Simulation summary

formula & space group & case & functional & result \\
\hline
tetragonal ordered Cd$_{0.5}$Zn$_{0.5}$S & P-4m2 & Sb replacing S & the study of a defect (r²SCAN, against HSE06's band edges, with one trapped carrier's self-interaction removed) & defect formation energy E$_f$ (E$_F$ at midgap, most favorable chemical potentials) 1.61 eV \\
monoclinic Cu$_2$GeHgS$_3$Se & Cm & Mo replacing Cu & the study of a defect (r²SCAN, against HSE06's band edges) & defect formation energy E$_f$ (E$_F$ at midgap, most favorable chemical potentials) 2.82 eV \\
tetragonal ordered Hg$_{0.5}$Cd$_{0.5}$Te & P-4m2 & interstitial N & the study of a defect (r²SCAN+rVV10, against HSE06's band edges) & defect formation energy E$_f$ (E$_F$ at midgap, most favorable chemical potentials) 4.26 eV; midgap interstitial formation energy E$_{form}$ relative to the elemental phase 3.23 eV \\
tetragonal ordered Cd$_{0.5}$Zn$_{0.5}$Te & I-42d & interstitial Ag & the study of a defect (r²SCAN+rVV10, against HSE06's band edges) & defect formation energy E$_f$ (E$_F$ at midgap, most favorable chemical potentials) 1.14 eV; midgap interstitial formation energy E$_{form}$ relative to the elemental phase 1.14 eV \\
CaTi2O5 & Pmmn & K on Ca's site & the study of a defect (r²SCAN, against HSE06's band edges, with one trapped carrier's self-interaction removed) & defect formation energy E$_f$ (E$_F$ at midgap, most favorable chemical potentials) 1.29 eV; formation energy of the defect on its preferred site (Fermi level at midgap, most favourable chemical potentials) 1.29 eV \\
anorpiment (As2S3) & P-1 & Pd on As's site & the study of a defect (r²SCAN+rVV10, against HSE06's band edges) & defect formation energy E$_f$ (E$_F$ at midgap, most favorable chemical potentials) 1.48 eV \\
cubic Mg$_6$NiO$_8$ & Fm-3m & In replacing Ni & the study of a defect (r²SCAN, against HSE06's band edges, with one trapped carrier's self-interaction removed) & defect formation energy E$_f$ (E$_F$ at midgap, most favorable chemical potentials) 2.77 eV; formation energy of the defect on its preferred site (Fermi level at midgap, most favourable chemical potentials) 2.77 eV \\
triclinic ordered Ge$_{0.1875}$Si$_{0.8125}$ & P1 & In replacing Ge & the study of a defect (r²SCAN, against HSE06's band edges) & defect formation energy E$_f$ (E$_F$ at midgap, most favorable chemical potentials) 1.07 eV \\
6H-SiC & P63mc & Cu on Si's site & the study of a defect (r²SCAN, against HSE06's band edges) & defect formation energy E$_f$ (E$_F$ at midgap, most favorable chemical potentials) 4.66 eV \\
monoclinic Cu$_2$GeHgS$_2$Se$_2$ & C2 & interstitial N & the study of a defect (r²SCAN, against HSE06's band edges) & defect formation energy E$_f$ (E$_F$ at midgap, most favorable chemical potentials) 3.69 eV; midgap interstitial formation energy E$_{form}$ relative to the elemental phase 2.66 eV \\
Ag3InGa2Se6 & I-4 & interstitial Br & the study of a defect (r²SCAN+rVV10, against HSE06's band edges) & defect formation energy E$_f$ (E$_F$ at midgap, most favorable chemical potentials) 2.26 eV; midgap interstitial formation energy E$_{form}$ relative to the elemental phase 1.18 eV \\
trigonal Bi$_2$Se$_5$Sr$_2$ & P-3m1 & interstitial Li & the study of a defect (r²SCAN+rVV10, against HSE06's band edges) & defect formation energy E$_f$ (E$_F$ at midgap, most favorable chemical potentials) 0.01 eV; midgap interstitial formation energy E$_{form}$ relative to the elemental phase -1.81 eV \\